Calculated properties

When gaseous Mn(CF3)(CO)4⁺ (doublet, cation of: tetracarbonyl(trifluoromethyl)manganese) is calculated with ωB97M-V//ωB97X-D3(BJ) (remark: a ground state's spin is unsure), the electronic energy difference E(quartet) − E(doublet) is 0.01 eV and the electronic energy of the sextet relative to the doublet is 0.01 eV.